First-principles data

formula & system & functional & remark & EA [eV] \\
\hline
W2MoTe2SSe3 & sheet, both in-plane lattice constants changed by -1.5% & GGA-PBEsol & doubtful & 3.54 \\
germanium selenide (GeSe) & sheet & PW91 & - & 3.46 \\
Li3InGa2S6 & sheet & GGA-PBEsol & - & 4.49 \\
zirconium diselenide (ZrSe2) & sheet & DFT-LDA & - & 5.41 \\
germanium phosphide (GeP) & sheet, both in-plane lattice constants changed by -0.5% & DFT-LDA & - & 4.25 \\
WMoSe4 & sheet & SCAN & - & 3.66 \\
WSSe & sheet, +2% biaxial strain in its plane & r²SCAN & doubtful & 4.52 \\
Sn2CO2 & sheet & GGA-PBE & - & 6.12 \\